{"formula": "tetragonal Ti2In3", "sg": "#83", "case": "vanadium replacing titanium, 1 in 12", "xc": "HSE06", "ΔE_sub [eV]": -0.19}